monoclinic LiLa2SbO6 (P2_1/c, monoclinic), V_La^{×}, 40-atom cell / DFT-PBEsol / total spin moment ms of the cell: 3 Bohr magnetons / highest spin magnetic moment among all atomic sites: 0.387 Bohr magnetons
orthorhombic KB2TaO6 (Pmn2_1, orthorhombic), V_O^{×} (site 3 of 4), 40-atom cell, from the pure elements / DFT-PBEsol / defect formation enthalpy ΔHf: 5.81 eV
rutile-type IrO2, Co_Ir, 25% Co / DFT-HSE06 / D(E) averaged from about 0.4 eV below to about 0.4 eV above EF: 0.316 states/eV per atom
B2 FeAl, Pd_Al, 1 in 16 / PBEsol+DMFT / largest local d moment surviving at long times in the paramagnet: 0.625 Bohr magnetons / highest instantaneous on-site magnetic moment of the d electrons: 1.786 Bohr magnetons
tetragonal Mg2AuGaSe4 (I-42m, tetragonal) / DFT-r2SCAN (remark: doubtful) / reciprocal of the direction-averaged inverse hole effective mass: 0.566 m₀
trigonal Au4Ag5InSn2 (P3m1, trigonal), Sn_In^{×}, 48-atom cell, from the pure elements / PET-OMAD-S (machine-learned potential) / defect formation enthalpy ΔHf: 0.17 eV
orthorhombic InGaAl3Sb5 (Imm2, orthorhombic) / HSEsol / theoretical band gap: 1.23 eV
rhombohedral KScSe2 (R-3m, rhombohedral) / r2SCAN+rVV10 / theoretical widest gap in the density of states around EF: 1.698 eV / theoretical occupied-unoccupied gap: 1.698 eV
orthorhombic Ga2AlSb3 (Cmc2_1, orthorhombic), (100) facet, 6.5 Å film / HSEsol / electron affinity: 4.27 eV
monoclinic PtPd5 (C2/m, monoclinic), (010) facet, 8.2 Å film / PET-MAD-S 1.6 (machine-learned potential) / surface energy: 1.83 J/m²
HfNiSi (R-3m), (10-11) surface, 3.5 Å film / DFT-HSE06 (remark: doubtful: it includes the strain energy of another functional's geometry) / surface energy: 1.93 J/m²
trigonal SnTe (P-3m1, trigonal), F_i^{×}, 36-atom cell / r2SCAN+SOC / D(E) averaged from about 0.4 eV below to about 0.4 eV above EF: 0.165 states/eV per atom
rhombohedral KPtF6 (R-3, rhombohedral), (11-20) facet, 7.4 Å film / DFT-PBEsol / surface energy: 0.08 J/m²
rhombohedral HfZr2NbN4 (R-3m, rhombohedral), (11-20) facet, 8.0 Å film / DFT-HSE06 / work function φ: 3.06 eV
hexagonal VNi6Ge6 (P6/mmm, hexagonal), (10-11) facet, 11.3 Å film / DFT-PBEsol / D(E) averaged from about 0.2 eV below to about 0.2 eV above EF: 0.773 states/eV per atom / electron spin polarization in an energy window around EF: -7.87 % / highest spin magnetic moment among all atomic sites: 1.593 Bohr magnetons
monoclinic Mn2TiSe4 (Cm, monoclinic), (010) facet, 3.5 Å film / DFT-HSE06 (remark: doubtful: it includes the strain energy of another functional's geometry) / surface energy: 0.10 J/m²
monoclinic Ag4Fe2Sn2Se7S (Pm, monoclinic) / DFT-PBEsol (remark: not the ground state) / ΔHf: -0.17 eV per atom
AgZnTe2 (I-42d), (110) surface, 8.8 Å film / DFT-PBEsol / work function φ: 5.32 eV
FeCo3 (R-3m), (11-20) surface, 4.9 Å film / HISS / theoretical band gap: 0.00 eV
tetragonal Mg2Y3Sc (P4/mmm, tetragonal), Y_Sc^{×}, 54-atom cell / DFT-PBEsol / D(E) averaged from about 0.4 eV below to about 0.4 eV above EF: 1.299 states/eV per atom
orthorhombic BaLaNO (Pca2_1, orthorhombic) / DFT-PBEsol / isotropic aggregate VS: 1.510 km/s / ΘD (elastic): 179.4 K
orthorhombic RuIn2BiO8 (Cmmm, orthorhombic), V_In^{×}, 24-atom cell / DFT-HSE06 / D(E) averaged from about 0.4 eV below to about 0.4 eV above EF: 0.045 states/eV per atom / electron spin polarization in an energy window around EF: -27.94 % / total spin moment ms of the cell: 1 Bohr magnetons / highest spin magnetic moment among all atomic sites: 0.639 Bohr magnetons
tetragonal LaIrPtSi2 (P4/nmm, tetragonal) / N12-SX / D(E) averaged from about 0.2 eV below to about 0.2 eV above EF: 0.236 states/eV per atom
tetragonal NbMo7 (P4/mmm, tetragonal), W_Nb, 1 in 4 / DFT-HSE06 / D(E) averaged from about 0.4 eV below to about 0.4 eV above EF: 0.410 states/eV per atom